DFT results

Mn6FeGaN2 in Fm-3m, no. 225, neutral gallium antisite on the manganese site, simulation box of 40 atoms; DFT-r2SCAN; density of states within about 0.4 eV of the Fermi energy 0.474 states/eV per atom; spin polarization ratio near the Fermi energy -34.73 %; net spin magnetization integrated over the cell 85.76 μ_B; largest local spin magnetic moment μ_spin 3.142 μ_B
AuGa in Pnma, (110) surface, 9.3 Å film; r2SCAN+SOC; vacuum work function 4.43 eV
monoclinic Sr2ScSbO6; DFT-r2SCAN; average volume per atom 13.0 Å³/atom
Pt9CuIn2 in P4/mmm, no. 123, neutral platinum vacancy (site 4 of 4), 24-atom supercell, referenced to the pure elements; DFT-r2SCAN; E_form 0.92 eV
MoInF6 in R-3, no. 148, tungsten substituting for molybdenum, substituted fraction x = 1/4; DFT-HSE06; calculated largest gap near E_F 2.240 eV; calculated gap between the highest occupied and lowest unoccupied levels 2.240 eV; net spin magnetization integrated over the cell 6 μ_B; largest local spin magnetic moment μ_spin 2.018 μ_B
V5Mo3 in P4/mmm, W substituting for Mo (site 2 of 2), 1 in 12; r2SCAN+D3(BJ); substitution energy E_sub 0.13 eV
Ba3Pd2Ge4, (110) film, about 8 Å thick (on the ordered crystal's own axes); rev-vdW-DF2; density of states within about 0.2 eV of the Fermi energy 0.670 states/eV per atom
Mn2Ga3 in P4/m, Zn substituting for Ga (next to 8 Ga and 4 Mn), 1 in 18; PBEsol+DMFT; largest long-lived d-shell local moment in the paramagnetic state 2.785 μ_B; maximum equal-time d-shell moment 3.132 μ_B